At the TASK level, an O vacancy with added NH near the interface of amorphous SiO₂ on amorphous InGaZnO₄ (d_int = 1.3 Å (in a-InGaZnO₄, from interface #1)) (remark: one site in one model; shallow levels aren't counted; the passivant doesn't stay bonded at the defect; includes a wider rearrangement of the stack) shows a stable charge with the Fermi level at the VBM of amorphous InGaZnO4 of 3 e and a stable charge with the Fermi level at the CBM of amorphous InGaZnO4 of 0.00 e.

At the LAK level, monoclinic Mo₂As₃ (C2/m) (crystal structure from r²SCAN, cell edges b, c, a in order of increasing length) shows a product ρλ of resistivity and mean free path (constant mean free path, from the conductivity's mean over directions) of 36.4 ×10⁻¹⁶ Ω m².

At the RPBE//rev-vdW-DF2 level, the reaction NH2NH* → NH2* + NH* on Ir(211) shows an activation barrier from the adsorbed reactant of 0.44 eV.

According to RPBE//rev-vdW-DF2, the reaction Mo(N(CH3)2)(NH2)* → Mo(N(CH3)2)(NH)* + H* on Mo/N-terminated β-Mo2N(001) has an activation barrier from the adsorbed reactant of 1.28 eV.

At the r2SCAN meta-GGA level, an O atom (bonded to 2 In and 1 Zn at 1.89 to 2.03 Å) in amorphous 5:1:6 indium-gallium-zinc oxide (defect-free, melt-quenched sample 3) (remark: such values missed their lab check; a learned potential made the glass) shows a quadrupole coupling C_Q of ¹⁷O of 5.46 MHz and a field-gradient asymmetry η of 0.04.

According to r2SCAN meta-GGA, an O atom (bonded to 2 In and 1 Ga; to 2 In, 1 Ga and 1 Zn without the defect; 3.18 Å from the defect) at an O vacancy (charge +2; the missing O was bonded to 3 In and 1 Ga; nearest metals In at 2.0 Å, In at 2.2 Å, Ga at 2.8 Å, In at 2.8 Å and In at 3.5 Å) in a-InGaZnO₄ cooled at a rate of 270 × 10¹² K/s (remark: not checked against measurements; a learned potential made the glass; the structure isn't a minimum in HSE06; includes a lasting rearrangement of the glass; without the cell's charged background, about 0.2 eV higher per unit of positive charge; with the core hole its sign may differ) has an initial-state O 1s binding-energy shift (relative to its element's mean in the defect-free film) of -0.20 eV and an initial-state O 1s binding-energy shift (relative to the same atom without the defect) of 0.36 eV.

According to r2SCAN+rVV10, a C atom (in C7H11HfO2; bonded to 3 C and Hf) of the adsorbed product of the step O-Hf(MeCp)2(OMe)* + H2O → O-Hf(MeCp)(OH)(OMe)* + MeCpH (earlier: Hf(MeCp)2Me(OMe) binds at O-H and loses Me as CH4) on α-cristobalite SiO₂(101) with 4.9 Q³ silanols/nm² (adsorbed at a surface density of 0.61 × 10¹⁴ per cm²) (remark: the product may have lower forms) has a shortest bond length C-C of 1.42 Å, a longest bond length C-C of 1.49 Å, a bond length C-Hf of 2.54 Å and a height above the adsorbate-free surface's top heavy atom of 2.8 Å.

According to ωB97X-D3(BJ), gaseous LaCl3(SMe2)⁺ (doublet, cation of: trichloro(dimethyl sulfide)lanthanum) has a shortest La-Cl distance (center to ligand) of 2.561 Å, a longest La-Cl distance (center to ligand) of 2.672 Å, a La-S distance of 3.156 Å, a smallest Cl-La-Cl angle of 102 degrees, a largest Cl-La-Cl angle of 114 degrees and a smallest Cl-La-S angle of 55 degrees.

According to ωB97X-D3(BJ), gaseous SiH2(vinyl) (name: dihydrido(vinyl)silicon) has a Si-H distance (center to ligand) of 1.486 Å, a Si-C distance (center to ligand) of 1.845 Å, a smallest C-Si-H angle of 111 degrees, a largest C-Si-H angle of 113 degrees and a H-Si-H angle of 112 degrees.

At the transition-state theory with Eckart tunneling on PW6B95-D3(BJ)//ωB97X-D3(BJ) level, the gas-phase conversion of SiHCl₃ to SiCl₃OOH via protonolysis by H₂O₂ with release of H₂ (remark: the same calculation in ωB97M-V missed its lab check on rates) shows a log10 of the rate constant in cm³ molecule⁻¹ s⁻¹ (100 °C, high-pressure limit) of -32.9, a log10 of the rate constant in cm³ molecule⁻¹ s⁻¹ (200 °C, high-pressure limit) of -29.1, a log10 of the rate constant in cm³ molecule⁻¹ s⁻¹ (300 °C, high-pressure limit) of -26.5 and a log10 of the rate constant in cm³ molecule⁻¹ s⁻¹ (400 °C, high-pressure limit) of -24.6.

According to DFT-LDA, tetragonal (P42/nmc) ZrO2 with Al on 3.12% of the cation sites, Y on 3.12% of the cation sites and compensating vacancies on 1.56% of the O sites (stress-free, one quasi-random Zr30AlYO63 cell) (remark: the same calculation in r2SCAN+rVV10 missed its lab check) has an energy relative to the polar Pca21 phase of -24.1 meV per formula unit.

According to ωB97M-V//ωB97X-D3(BJ), SiCl₃(NCO)⁻(g) → SiCl₃⁻(g) + NCO(g) (remark: not checked against measurements) has a dissociation energy at 0 K of 2.74 eV.